Simulation summary

compound  space group  system  theory  remark  result
PF₃* → PF₂* + F* on the Ni/Si-terminated NiSi(010) surface (lattice parameters b < a < c)  -  -  harmonic transition-state theory on RPBE//rev-vdW-DF2  -  log10 of the forward rate constant in s⁻¹ (200 °C) 6.0; log10 of the forward rate constant in s⁻¹ (300 °C) 7.1; log10 of the forward rate constant in s⁻¹ (400 °C) 7.9; log10 of the backward rate constant in s⁻¹ (300 °C, per site at unit coverages) -1.2; log10 of the reaction probability per collision from the gas (300 °C) -5.7
clean m-HfO₂(1̄11)  -  surface Hf atom (bonded to 6 O, and to F of the adsorbate; 1.6 Å below the adsorbate-free surface's top heavy atom; one of 3 alike) beside the adsorbed product of the step WF5* → WF4* + F* (earlier: WF6 dissociates at its bond to F), coverage 0.76 per nm²  r2SCAN ΔSCF on r2SCAN+rVV10 geometries  its lab check passed, but had no case like this; the product may have lower forms; less sure for a transition metal in a compound  core-level Hf 4f7/2 binding-energy shift (relative to the substrate's own line) 0.23 eV; initial-state part of the Hf 4f7/2 shift (relative to the substrate's own line) 0.09 eV; final-state (screening) part of the Hf 4f7/2 shift (relative to the substrate's own line) 0.14 eV
MoC  P-6m2  interstitial Re  RPBE on r2SCAN geometries  not checked against measurements; it pushes an atom of Mo off its site  solution energy (against bulk Re) 8.87 eV
transition state 3 along the aqueous-phase H₂O₂ oxidation pathway of the Ge-Si bond in cluster Ge(OH)F₂-SiH₃, representing SiGe  -  3 further explicit waters, etchant at 1 mol/L, multistep oxidation; at this point: Si-O forms, Si-O breaks and 2 H transfers  B3LYP-D4/C-PCM  -  Ge-Si distance (bond to the leaving group) 5.474 Å; magnitude of the imaginary frequency 350 cm-1
Al2La  Fd-3m  interstitial C next to a vacancy of La  PBEsol  not checked against measurements; a host atom left its site as it relaxed  formation energy relative to that of C's most stable site (extreme Al-rich limit, where a native defect costs no energy) 0.01 eV; formation energy relative to that of C's most stable site (extreme La-rich limit, where a native defect costs no energy) 2.40 eV; formation energy relative to that of C's most stable site (chemical potentials midway between their two extremes) 1.20 eV
a-ZnSnO₃  -  one H2 molecule, at one cell's bottleneck, centred 1.66 Å from the nearest atom of the undisturbed glass, closest contact H to O 1.68 Å, at the transition state  r2SCAN+rVV10  a learned potential made the glass; for the intact gas, which may also react with the glass; the gas reacts beyond the saddle; the energy may include a settling of the glass; a lower path may be missing  harmonic wavenumber of the guest with the glass held still (highest mode) 3790 cm-1; harmonic wavenumber of the guest with the glass held still (2nd highest mode) 1070 cm-1; harmonic wavenumber of the guest with the glass held still (3rd highest mode) 920 cm-1; harmonic wavenumber of the guest with the glass held still (4th highest mode) 730 cm-1; harmonic wavenumber of the guest with the glass held still (5th highest mode) 570 cm-1
antipolar Pbca phase of ZrO₂ with uncompensated oxygen vacancies at 3.12% of the oxygen sites  -  clamped to the polar phase's (111) plane at 0% biaxial strain, in its own lowest orientation, Zr32O62 cell  PBEsol  not checked against measurements  shortest edge of the pseudocubic cell 5.033 Å; middle edge of the pseudocubic cell 5.051 Å; longest edge of the pseudocubic cell 5.251 Å
amorphous In-Ga oxide (In:Ga = 1:2)  -  Ga atom (bonded to 5 O at 1.87 to 2.14 Å), defect-free, quenched sample 7  LAK on r2SCAN geometries  such values missed their lab check; a learned potential made the glass  quadrupole coupling C_Q of ⁷¹Ga 16.9 MHz
bixbyite In₂O₃  Ia3̄  Te replacing O (Te_{O}), net spin 0 μB at charge +2 and 1 μB at charge +1  r2SCAN  one charge is never the lowest (negative U); this method missed its lab check  transition level above valence band (+2/+1) 1.52 eV; transition level below conduction band (+2/+1) 0.15 eV
MgCl2(10-14)  -  ligand transfer Cl* + Hdmae → dmae* + HCl (dmae = 2-dimethylaminoethoxide), which hands dmae to a top Mg atom (originally bonded to 5 Cl), 1.56 nm² cell  transition-state theory on r2SCAN+rVV10  this method missed its lab check on barriers; a lower path may exist  log10 of the rate constant of crossing the barrier in s⁻¹ (from the adsorbed state, 150 °C) -1.9; log10 of the rate constant of crossing the barrier in s⁻¹ (from the adsorbed state, 250 °C) 0.9; log10 of the rate constant of crossing the barrier in s⁻¹ (from the adsorbed state, 350 °C) 2.8
O interstitial near the amorphous Al₂O₃/amorphous In₃GaZn₂O₈ interface  -  2.4 Å into the amorphous In3GaZn2O8 from interface 1, bonded to 2 Ga + 1 O at charge +2, bonded to 2 Ga + 1 Zn at charge -2, Fermi level at the VBM of amorphous In3GaZn2O8, against O2 molecules  r2SCAN  one site in one model; not converged with the cell's size; its depth differs with its charge; not checked against measurements  formation energy (charge -2) 2.31 eV
WC  P6̄m2  In diffusion by exchange with a vacancy, on C's site, paired with a vacancy of C  optB86b-vdW on r2SCAN geometries  not checked against measurements  solute-vacancy binding energy (positive if they attract) 0.54 eV
free-standing TiO₂(110) thin film (rutile, P42/mnm, 6 cation layers)  -  2×1 cell, bare, doped with 2 Al for Ti and 1 O vacancy per 38 Å² cell, dopants in the second cation layer  one-shot HSE06 on r2SCAN+rVV10 orbitals and geometries  not checked against measurements; one-shot gaps come out too wide in this compound; the k-mesh can miss a band edge  electron affinity (face near the dopants) 4.93 eV; electron affinity (far face) 4.42 eV; theoretical band gap (counting any surface states) 3.76 eV
reaction of WO(NH₂)₂Cl₂ with NH₃ to form WO(NH₂)₃Cl and HCl in the gas phase  -  -  ωB97X-D3(BJ)  -  activation entropy at 298 K and 1 bar (from separated reactants, singlet path) -147.9 J/(mol K); zero-point contribution to the activation enthalpy (from separated reactants, singlet path) -5.9 kJ/mol
clean Mo(110) surface  -  C atom (bonded to 3 H and N; one of 4 alike) of intact adsorbed W(NtBu)2(NMe2)2, coverage 0.65 per nm²  r2SCAN+rVV10  partly dissociated, with a bond stretched by over 18%; at best metastable, as a reacted form is lower  shortest bond length C-H 1.09 Å; longest bond length C-H 1.11 Å; bond length C-N 1.46 Å; height above the adsorbate-free surface's top heavy atom 2.9 Å
HfSiO4  I41/amd  Y on Hf's site next to interstitial H, charge +1, spin 1/2, about C1 symmetry, nucleus: O with 1 Si at 1.68 Å, 1 Hf at 2.18 Å and 1 Y at 2.63 Å, with the most spin  PBEsol on HSE06 geometries  -  isotropic ¹⁷O hyperfine coupling a -23.0 MHz; axial ¹⁷O hyperfine coupling b (A∥ = a + 2b) -51.6 MHz; quadrupole coupling eQVzz/h of ¹⁷O -4.35 MHz; net spin on the atom (in its Voronoi cell) 0.339 electrons
ligand redistribution AlF₃(g) + In(CH₃)₃(g) → Al(CH₃)F₂(g) + In(CH₃)₂F(g)  -  -  collision-limit rate theory on PW6B95-D3(BJ)//ωB97X-D3(BJ)  not checked against measurements; no saddle was found, and the real rate may be far lower; the pair may be trapped as a complex  log10 of an upper bound on the rate constant in cm³ molecule⁻¹ s⁻¹ (100 °C, high-pressure limit) -14.6; log10 of an upper bound on the rate constant in cm³ molecule⁻¹ s⁻¹ (200 °C, high-pressure limit) -13.4; log10 of an upper bound on the rate constant in cm³ molecule⁻¹ s⁻¹ (300 °C, high-pressure limit) -12.6; log10 of an upper bound on the rate constant in cm³ molecule⁻¹ s⁻¹ (400 °C, high-pressure limit) -12.0
Si₂H₆* scission to SiH₃SiH₂* + H* on Si-terminated CoSi₂ (111) precovered by 2.7 C5H5 (Cp) nm⁻²  -  1.49 nm² cell  optB88-vdW//rev-vdW-DF2  the same calculation in rev-vdW-DF2 missed its lab check on clean surfaces' barriers; the barrier may be far too high, as the path may not begin at the reactant's lowest pose; the layer rearranges into a higher form than its reference, and a lower one may exist; the search may have missed a lower arrangement of the layer; DFT didn't follow the whole path  activation barrier from the adsorbed reactant 0.36 eV; energy of the transition state relative to the gas-phase reactant -0.12 eV
beta-Si₃N₄  -  Al–Hf defect pair (Al_{Si}–Hf_{Si}), charge 0, spin 1/2, about Cs symmetry, nucleus: Hf with 5 N at 1.97 to 2.78 Å, part of the defect, 2.02 Å from the atom with the most spin  PBEsol on HSE06 geometries  -  net spin on the atom (in its Voronoi cell) -0.003 electrons
β-Ga₂O₃  C2/m  Cl–Li defect pair (Cl_{O}–Li_{Ga}), charge +1, spin 1, on the Ga site with 4 O at a mean 1.84 Å and the O site with 3 Ga at a mean 1.91 Å, about Cs symmetry, nucleus: Ga with 6 O at 1.93 to 2.07 Å, 1.99 Å from the atom with the most spin, mean of 2 alike  DD-PBE0 on HSE06 geometries  -  quadrupole coupling eQVzz/h of ⁶⁹Ga 11.6 MHz; net spin on the atom (in its Voronoi cell) -0.006 electrons
the reaction Ru(CH2CHCHCH2)(PhEt)* → Ru(cyclo[C(CHCH3)CHCHCHCHCH])(CH2CHCHCH2)* + H* on Ru(0001) precovered with 7.5 CO per nm²  -  1.59 nm² cell, PhEt: ethylbenzene  rev-vdW-DF2  this method missed its lab check on clean surfaces' barriers; an adsorbate's ring lies on the surface, and has nearly left its metal; an adsorbed state may be short-lived  activation barrier from the adsorbed reactant 0.66 eV
cleavage of hydrogen from surface-bound C₂H₄, with CH₂CH and H both staying adsorbed, on Ni₂Al₃(101̄1) terminated by aluminum  -  -  RPBE//rev-vdW-DF2  not checked against measurements  reaction energy (each species adsorbed separately) 0.60 eV
sapphire (Al₂O₃)  -  Y–H defect pair (Y_{Al}–Hᵢ), charge 0, spin 1/2, about C1 symmetry, nucleus: Al with 6 O at 1.87 to 1.97 Å and 1 H at 1.91 Å, 1.91 Å from the atom with the most spin  DD-PBE0 on HSE06 geometries  this charge is never the stable one  net spin on the atom (in its Voronoi cell) 0.003 electrons
amorphous multicomponent oxide with In, Ga and Zn cations in a mole ratio of 2:3:1  -  O atom (neighbours Zn at 1.93 Å (which has 4 O), In at 2.10 Å (5 O), In at 2.16 Å (5 O); 2.26 Å from the defect) at an O vacancy holding one H (charge +1; as H on metal; the missing O was bonded to 2 In and 1 Ga; nearest metals Ga at 1.9 Å, In at 1.9 Å, In at 2.5 Å, Ga at 2.9 Å and Zn at 3.0 Å)  HSE06 on r2SCAN geometries  such values missed their lab check; a learned potential made the glass  quadrupole coupling C_Q of ¹⁷O 3.30 MHz; field-gradient asymmetry η 0.71